Calculated properties

transition-state theory on HSE06-D3(BJ)//r2SCAN+rVV10 gives the reaction AlH3(NMe3) → AlH3* + NMe3 (AlH3(NMe3) = trihydrido(trimethylamine)aluminium) at a full inhibitor layer of (dimethylamino)trimethylsilane (bound by SiMe3(NMe2) + H* → SiC3H9* + C2H7N; 2.8 per nm²), less one molecule per cell, on amorphous SiO2 with 4.1×10¹⁴ OH/cm² (surface cell area 1.45 nm², p = 10 Pa) (remark: not checked against measurements; from a constrained structure, not a true saddle; one patch of a glass that a learned potential made; the products lie above the transition state; the slab has a lower form; with estimated vibrations) a log10 of the net rate per site in s⁻¹, ignoring competing reactions (150 °C) of -1.0, a log10 of the net rate per site in s⁻¹, ignoring competing reactions (250 °C) of -0.1 and a log10 of the net rate per site in s⁻¹, ignoring competing reactions (350 °C) of 0.5.

r2SCAN+rVV10 predicts that the reaction C4H10N* + H2 → BuNH2 + H* at a full inhibitor layer of butylamine (bound by BuNH2 → C4H10N* + ½ H2; 5.6 per nm²) on bare TiN(100) (1.78 nm² cell) (remark: this method missed its lab check on layers' densities and losses) has an activation barrier (from the adsorbed state) of 0.28 eV, a transition-state energy (relative to the separated reactants) of 0.18 eV, a reaction energy (from the separated reactants to the adsorbed products) of -0.38 eV, a reaction energy (from the separated reactants to the separated products) of 1.57 eV, a reaction energy (from the separated reactants to the separated products, with the surface annealed) of 1.19 eV and a desorption energy of the gaseous product of 1.95 eV.

transition-state theory on HSE06-D3(BJ)//r2SCAN+rVV10 gives tetrakis(dimethylamido)hafnium adsorbed on a full inhibitor layer of butanoic acid (bound by nPrCOOH + OH* → C4H7O2* + H2O; 5.0 per nm²), less one molecule per cell, on amorphous HfO2 with 6.7 OH per nm² (1.19 nm² cell, gas at 10 Pa) (remark: not checked against measurements; one patch of a glass that a learned potential made; with estimated vibrations) a log10 of the equilibrium fractional coverage by the intact molecule, ignoring reactions (250 °C) of -7.5.

r2SCAN+rVV10 predicts that the reaction O-H* + Ru(EtCp)2 → O-Ru(EtCp)* + EtCpH (Ru(EtCp)2 = bis(ethylcyclopentadienyl)ruthenium) at a full inhibitor layer of butanethiol (bound by BuSH + OH* → C4H9S* + H2O; 5.8 per nm²) on hydroxyl-covered hexagonal La2O3(0001) (OH coverage 10.0 nm⁻²) (1.20 nm² periodic slab model) (remark: not checked against measurements; crowded by its periodic images; from a constrained structure, not a true saddle; the slab has a lower form; the surface has many forms, and lower ones may exist) has an activation barrier (from the adsorbed state) of 12.62 eV.

transition-state theory on rev-vdW-DF2//r2SCAN+rVV10 gives HfCl4 adsorbed on a full inhibitor layer of butylphosphonic acid (bound by BuPO3H2 → PC4H10O3* + ½ H2; 4.8 per nm²), less one molecule per cell, on pristine Pt(111) (surface cell area 1.67 nm², p = 10 Pa) (remark: not checked against measurements; the reference layer relaxed to a lower form; with estimated vibrations) a log10 of the equilibrium fractional coverage by the intact molecule, ignoring reactions (250 °C) of 0.0.

optB88-vdW//r2SCAN+rVV10 gives the reaction MoCp2H2 → MoH(C5H5)2* + H* (MoCp2H2 = bis(cyclopentadienyl)dihydridomolybdenum) at a full inhibitor layer of aniline (bound by aniline → C6H6N* + ½ H2; 2.7 per nm²) on pristine W(110) (1.48 nm² periodic slab model) (remark: not checked against measurements; a spectator ligand has slipped on or left its metal; other bonds change too; the inhibitors move aside, over an unknown barrier) a reaction energy (from the separated reactants to the adsorbed products) of 0.43 eV.

optB88-vdW//r2SCAN+rVV10 gives the reaction MoH2(PhEt)* + H2 → MoH3(PhEt·H)* on Si(100)-(2×1), with one H on each dimer atom, carrying the product of Mo(PhEt)2 → Mo(PhEt)* + PhEt (with further changes of bonds) (1.18 nm² periodic slab model) (remark: not checked against measurements; the precursor's own reaction is doubtful) a reaction energy (from the separated reactants to the adsorbed products) of 0.44 eV.

transition-state theory on rev-vdW-DF2//r2SCAN+rVV10 (no better than guessing on published processes) predicts that the initial uptake of MoF6 with no inhibitor on clean Ru(10-10) vs. a-Si3N4, σ(NH2) = 4.3 nm⁻², σ(NH) = 4.3 nm⁻² (P_prec = 10 Pa) (remark: this method missed its lab check on sticking probabilities; first steps on ideal surfaces, not a film's selectivity; one patch of a glass that a learned potential made; the slab has a lower form; this approach missed its lab check on selectivity; uptake on Ru(10-10) may be too high) has a log10 of the uptake rate on Ru(10-10) over that on Si3N4 (250 °C) of 2.2, a log10 of the uptake rate on Ru(10-10) over that on Si3N4 (400 °C) of 2.9 and a log10 of the uptake rate on Ru(10-10) over that on Si3N4 (550 °C) of 3.3.

transition-state theory on rev-vdW-DF2//r2SCAN+rVV10 predicts that the reaction Ir(MeCp)(chd) → Ir(MeCp)* + chd* (Ir(MeCp)(chd) = (1,3-cyclohexadiene)(methylcyclopentadienyl)iridium) on pristine Cu(111) (surface cell area 0.88 nm², p = 10 Pa) (remark: this method missed its lab check on sticking probabilities; with estimated vibrations) has a log10 of the rate constant of the reaction from the adsorbed state in s⁻¹ (250 °C) of 3.8.

rev-vdW-DF2//r2SCAN+rVV10 gives tetrakis(dimethylamido)hafnium adsorbed on a full inhibitor layer of aniline (bound by aniline → C6H6N* + ½ H2; 3.0 per nm²) on pristine Rh(111) (0.99 nm² periodic slab model) (remark: not checked against measurements; its electronic state is in doubt; r2SCAN+rVV10's magnetism here may be an artefact) a molecular adsorption energy (negative if bound) of -0.95 eV.

transition-state theory on optB88-vdW//r2SCAN+rVV10 gives (ethylcyclopentadienyl)(pyrrolyl)ruthenium adsorbed on bare cubic TaN(100), distorted (1.54 nm² periodic slab model) (remark: not checked against measurements; a structure isn't fully relaxed; its electronic state is in doubt; the adsorbed molecule has a nearly broken bond; the ideal slab's distortion is peculiar to this cell) a Arrhenius activation energy of molecular desorption (250 °C) of 3.05 eV, a log10 of the rate constant of molecular desorption in s⁻¹ (150 °C) of -18.3, a log10 of the rate constant of molecular desorption in s⁻¹ (250 °C) of -11.3, a log10 of the rate constant of molecular desorption in s⁻¹ (350 °C) of -6.6 and a log10 of the rate constant of molecular desorption in s⁻¹ (450 °C) of -3.2.

ωB97M-V//r2SCAN+rVV10 predicts that the reaction N-H* + RuCp2 → N-Ru(C5H5)* + CpH (RuCp2 = bis(cyclopentadienyl)ruthenium) on (0001)-oriented β-Si3N4 surface exposing 6.0 Si-H sites/nm² and 6.0 NH sites/nm² (1.50 nm² periodic slab model) (remark: not checked against measurements; other bonds change too) has a reaction energy (from the separated reactants to the separated products) of 1.87 eV.

transition-state theory on HSE06-D3(BJ)//r2SCAN+rVV10 predicts that the reaction [C8H17O3P]H* + MoO2Cl2 → [C8H17O3P]MoO2Cl* + HCl at a full inhibitor layer of octylphosphonic acid (bound by OctPO3H2 → OctPO3H2*; 4.5 per nm²), less one molecule per cell, on amorphous Al2O3 with 7.2×10¹⁴ OH/cm² (surface cell area 1.11 nm², p = 10 Pa) (remark: not checked against measurements; from a constrained structure, not a true saddle; one patch of a glass that a learned potential made; the products lie above the transition state; the reference layer relaxed to a lower form; the slab has a lower form; with estimated vibrations) has a Arrhenius activation energy of the reaction from the adsorbed state (400 °C) of 0.57 eV, a log10 of the rate constant of the reaction from the adsorbed state in s⁻¹ (400 °C) of 8.9 and a log10 of the reaction probability per collision (400 °C) of -3.1.

transition-state theory on optB88-vdW//r2SCAN+rVV10 predicts that MoO2Cl2 adsorbed on a full inhibitor layer of benzoic acid (bound by PhCOOH → C7H5O2* + ½ H2; 2.0 per nm²), less one molecule per cell, on bare Mo(110) (1.54 nm² cell, gas at 10 Pa) (remark: not checked against measurements; with estimated vibrations) has a log10 of the equilibrium fractional coverage by the intact molecule, ignoring reactions (400 °C) of 0.0.

optB88-vdW//r2SCAN+rVV10 predicts that the reaction Ru(EtCp)2 → C14H17Ru* + H* (by C-H scission; Ru(EtCp)2 = bis(ethylcyclopentadienyl)ruthenium) at a full inhibitor layer of acetone (bound by acetone → C3H5O* + ½ H2; 4.4 per nm²), less one molecule per cell, on pristine Ru(0001) (1.57 nm² periodic slab model) (remark: not checked against measurements; the inhibitors move aside, over an unknown barrier) has a reaction energy (from the separated reactants to the adsorbed products) of -0.72 eV.

r2SCAN+rVV10 predicts that H2 adsorbed on disordered RuO2 layer on Ru(0001), with 3.8 OH per nm² (a model of ruthenium's native oxide), carrying the product of WF6 → WF5* + F* (with further changes of bonds) (1.57 nm² periodic slab model) (remark: one patch of a glass that a learned potential made; the precursor's own reaction is doubtful) has a change in the cell's dipole moment on adsorption (positive if its positive end points outward) of 0.00 e Å, a change in work function on adsorption of 0.00 eV, a zero-point correction to the adsorption energy of 0.06 eV and a harmonic entropy of adsorption (250 °C, 1 bar) of -79 J/(mol K).

transition-state theory on optB88-vdW//r2SCAN+rVV10 gives the reaction O-H* + Ru(EtCp)(NC4H4) → O-Ru(NC4H4)* + EtCpH (Ru(EtCp)(NC4H4) = (ethylcyclopentadienyl)(pyrrolyl)ruthenium) on a-MoO3 with 4.1 OH/nm² (Mo native oxide model) (surface cell area 1.46 nm², p = 10 Pa) (remark: r2SCAN+rVV10 missed its lab check on sticking probabilities; one patch of a glass that a learned potential made) a log10 of the net rate per site in s⁻¹, ignoring competing reactions (150 °C) of -6.2, a log10 of the net rate per site in s⁻¹, ignoring competing reactions (250 °C) of -2.0, a log10 of the net rate per site in s⁻¹, ignoring competing reactions (350 °C) of -1.2 and a log10 of the net rate per site in s⁻¹, ignoring competing reactions (450 °C) of -1.1.

rev-vdW-DF2//r2SCAN+rVV10 gives the reaction Ru(chd)(CO)2* + H2 → Ru(chd)(CO)2(H2) (which leaves the surface) on a-Ta2O5:OH (4.7 per nm²) with Ru(chd)(CO)2* from the Ru(chd)(CO)3 → Ru(chd)(CO)2* + CO step (1.27 nm² periodic slab model) (remark: not checked against measurements; one patch of a glass that a learned potential made; the precursor's own reaction is doubtful; the slab has a lower form) a reaction energy (from the separated reactants to the adsorbed products) of -0.16 eV, a reaction energy (from the separated reactants to the separated products) of 0.66 eV and a desorption energy of the gaseous product of 0.82 eV.

transition-state theory on rev-vdW-DF2//r2SCAN+rVV10 gives the reaction Ru(dmbd)(CO)3 → Ru(dmbd)(CO)2* + CO* (Ru(dmbd)(CO)3 = tricarbonyl(2,3-dimethylbutadiene)ruthenium) on bare NiAl(110) (0.92 nm² cell, gas at 10 Pa) (remark: this method missed its lab check on sticking probabilities; a higher saddle may lie on the way) a log10 of the reverse rate constant in s⁻¹ (250 °C) of 5.1.

transition-state theory on rev-vdW-DF2//r2SCAN+rVV10 predicts that the reaction Ru(EtCp)2 → C14H17Ru* + H* (by C-H scission; Ru(EtCp)2 = bis(ethylcyclopentadienyl)ruthenium) at a full inhibitor layer of butanethiol (bound by BuSH → C4H9S* + H*; 2.5 per nm²) on bare TiC(100) (1.21 nm² cell, gas at 10 Pa) (remark: not checked against measurements; an unconfirmed saddle; with estimated vibrations) has a Arrhenius activation energy of the reaction from the adsorbed state (250 °C) of 2.26 eV, a log10 of the rate constant of the reaction from the adsorbed state in s⁻¹ (250 °C) of -8.6, a log10 of the reverse rate constant in s⁻¹ (250 °C) of 6.5 and a log10 of the forward rate per site in s⁻¹, ignoring the reverse reaction (250 °C) of -14.9.

optB88-vdW//r2SCAN+rVV10 predicts that the reaction Ru(dmbd)(CO)3 → C9H9O3Ru* + H* (by C-H scission; Ru(dmbd)(CO)3 = tricarbonyl(2,3-dimethylbutadiene)ruthenium) on clean WC(0001) (W-terminated) (0.88 nm² periodic slab model) (remark: r2SCAN+rVV10 missed its lab check on barriers; a lower path may exist; crowded by its periodic images) has an activation barrier (from the adsorbed state) of 0.93 eV and a transition-state energy (relative to the separated reactants) of -4.07 eV.

transition-state theory on r2SCAN+rVV10 predicts that tricarbonyl(trimethylenemethane)ruthenium adsorbed on a full inhibitor layer of aniline (bound by aniline → aniline*; 1.3 per nm²) on bare Ir(111) (1.59 nm² cell) (remark: not checked against measurements; with estimated vibrations) has a Arrhenius activation energy of molecular desorption (250 °C) of 1.05 eV, a log10 of the prefactor of molecular desorption in s⁻¹ (250 °C) of 18.9, a log10 of the rate constant of molecular desorption in s⁻¹ (150 °C) of 6.3, a log10 of the rate constant of molecular desorption in s⁻¹ (250 °C) of 8.7 and a log10 of the rate constant of molecular desorption in s⁻¹ (350 °C) of 10.3.